Relaxed structures from a DFT study of the reaction Co(CO)3(NO) → Co(CO)2(NO)* + CO (neutral ligand's displacement) on β-Si3N4(0001) with 6.0 NH2 and 6.0 NH per nm²

They can include metastable forms and reference structures, such as a clean host or a free molecule. Learned potentials proposed many of the starting structures, and made any amorphous part.

A slab (C2CoH45N70O3Si45, net moment 2 μB), relaxed in r2SCAN+rVV10 with the first 60 atoms held:
166
Lattice="13.1581 0 0 -6.5791 11.3953 0 0 0 27.5" pbc="T T F"
H 10.907 0.976 6
H 6.859 1.361 6
H 1.971 1.461 6
H 4.328 4.775 6
H 0.28 5.159 6
H 8.55 5.26 6
H -2.251 8.573 6
H 6.859 8.958 6
H 1.971 9.058 6
H 4.546 1.866 6.36
H -0.657 2.727 6.36
H 9.269 3.005 6.359
H -2.033 5.664 6.36
H 5.922 6.525 6.36
H 2.689 6.803 6.359
H 4.546 9.463 6.36
H -0.657 10.323 6.36
H -3.89 10.602 6.359
N 8.772 0 7.197
Si 10.487 0.212 7.197
Si 7.731 1.379 7.197
Si 1.52 2.207 7.197
N -0.203 2.392 7.197
N 4.609 2.426 7.197
N 8.752 2.779 7.197
N 2.193 3.798 7.197
Si 3.908 4.011 7.197
Si 1.152 5.177 7.197
Si 8.099 6.006 7.197
N -1.97 6.225 7.197
N 6.376 6.191 7.197
N 2.173 6.577 7.197
N -4.386 7.597 7.197
Si -2.672 7.809 7.197
Si 7.731 8.975 7.197
Si 1.52 9.804 7.197
N -0.203 9.989 7.197
N 4.609 10.023 7.197
N -4.406 10.375 7.197
N 4.386 0 8.649
N 10.985 1.02 8.649
N 1.97 1.372 8.649
N 6.783 1.406 8.649
Si 5.059 1.591 8.649
Si -1.152 2.42 8.649
Si 9.251 3.586 8.649
N -2.193 3.799 8.649
N 4.406 4.818 8.649
N 0.203 5.205 8.649
N 8.549 5.171 8.649
Si -1.52 5.389 8.649
Si 5.427 6.218 8.649
Si 2.672 7.384 8.649
N 4.386 7.597 8.649
N -2.173 8.617 8.649
N 1.97 8.969 8.649
N 6.782 9.003 8.649
Si 5.059 9.188 8.649
Si -1.152 10.017 8.649
Si -3.908 11.183 8.649
N 8.77 0 10.124
Si 10.49 0.206 10.102
Si 7.738 1.393 10.103
Si 1.505 2.207 10.103
N -0.219 2.391 10.095
N 4.619 2.411 10.096
N 8.76 2.794 10.094
N 2.192 3.798 10.129
Si 3.914 3.996 10.101
Si 1.158 5.186 10.102
Si 8.088 6.007 10.102
N -1.961 6.212 10.094
N 6.362 6.19 10.093
N 2.18 6.589 10.091
N -4.384 7.597 10.128
Si -2.663 7.798 10.104
Si 7.741 8.985 10.102
Si 1.505 9.807 10.094
N -0.22 9.985 10.098
N 4.613 10.011 10.1
N -4.398 10.389 10.096
Si 2.673 7.397 11.546
N 1.961 8.975 11.546
N 10.973 1.015 11.553
N 1.955 1.377 11.556
N 6.801 1.419 11.558
Si 5.082 1.586 11.56
Si -1.165 2.409 11.556
Si 9.247 3.603 11.557
N -2.192 3.801 11.648
N 4.408 4.8 11.554
N 0.216 5.222 11.556
N 8.53 5.176 11.556
Si -1.505 5.387 11.557
Si 5.418 6.2 11.552
N 4.39 7.592 11.645
N -2.168 8.597 11.561
N 6.799 9.003 11.56
Si 5.079 9.18 11.553
Si -1.163 10 11.563
Si -3.909 11.202 11.556
N -2.188 11.393 11.654
N -0.156 2.415 12.936
N 4.572 2.456 12.939
N 8.749 2.735 12.939
N 6.422 6.21 12.936
N -2.015 6.253 12.938
N 2.19 6.512 12.932
N 4.579 10.063 12.928
N -4.409 10.33 12.939
Si 10.488 0.238 13.029
Si 7.723 1.373 13.031
Si 1.539 2.206 13.024
Si 3.898 4.02 13.018
Si 1.141 5.154 13.02
Si 8.118 6 13.024
Si -2.683 7.823 13.03
Si 7.735 8.961 13.018
Si 1.541 9.837 12.988
N -0.151 10.005 12.951
N 8.783 0.008 13.168
N 2.193 3.798 13.177
N 8.767 7.591 13.179
H 4.172 1.824 13.632
H 9.489 2.714 13.638
H -0.503 3.078 13.629
H -2.413 5.618 13.629
H 2.973 6.405 13.58
H -3.649 10.277 13.618
H -0.486 10.696 13.626
H 6.032 6.815 13.651
H 4.852 9.59 13.781
H 1.668 7.926 14.228
N 10.933 1.102 14.443
N 6.739 1.284 14.428
N 2.11 1.39 14.429
N 4.327 4.934 14.425
N 0.152 5.106 14.431
N 8.671 5.18 14.435
N -2.268 8.732 14.423
N 1.974 8.886 14.419
H 2.987 8.802 14.462
N 6.755 8.964 14.464
H 1.846 0.43 14.585
H 11.901 1.337 14.598
H 6.061 2 14.63
H 8.353 4.239 14.611
H 5.311 5.073 14.604
H -0.518 5.849 14.571
H -1.317 9.011 14.601
H 6.494 9.877 14.816
H 7.178 8.445 15.222
H 10.461 0.845 15.298
H 7.127 0.862 15.26
H 2.107 1.925 15.285
H 3.848 4.645 15.267
H 0.638 4.886 15.289
H 8.71 5.729 15.281
H -2.762 8.546 15.282
Co 1.45 9.366 16.332
O -1.126 10.374 16.75
N 0.063 10.427 16.664
C 2.881 10.227 16.995
C 1.567 7.858 17.258
O 3.846 10.704 17.401
O 1.588 6.901 17.897
